Simulation summary

Calculations on BaAg₂VS₄ (space group I222) with HSE06 hybrid DFT yield a magnetic moment of 0.1 μB per atom.
Calculations on a neutral lanthanum interstitial in La₂Au₃Al₄Si₂ (space group Cmmm) (33-atom supercell, referenced to the pure elements) with DFT (PBEsol) yield a formation energy of 2.3 eV.
With HSE06 hybrid DFT, we obtain for carbon incorporated on the nitrogen sublattice (site 3 of 8) in GaAl₃B₄N₈ (space group Cm) (1-in-16 replacement) (remark: doubtful: it includes the strain energy of another functional's geometry) a substitution energy of 5.0 eV.
Calculations on a (112̄0)-oriented surface of HfZrB₄ (space group P6/mmm) (7.9 Å thick film) with HISS+SOC yield a work function of 4.3 eV.